First-principles data

With HSE06 on r2SCAN+rVV10 geometries, we obtain for a free-standing (010) film of 6 cation layers cut from monoclinic (P21/c) ZrO2 (with 1 H2O taken up on each face per 27 Å² cell) (remark: this method missed its lab check; sensitive to the arrangement of H; the k-mesh can miss a band edge) an ionisation energy (from the bulk band edge, face with the higher vacuum level) of 7.83 eV and an ionisation energy (from the bulk band edge, face with the lower vacuum level) of 7.56 eV. Calculations on the gas-phase dissociation Pt(CO)2(CNMe)⁺ → Pt(CO)(CNMe) + CO⁺ (CNMe: methyl isocyanide) with ωB97M-V//ωB97X-D3(BJ) (remark: not checked against measurements) yield a dissociation energy at 0 K of 7.68 eV.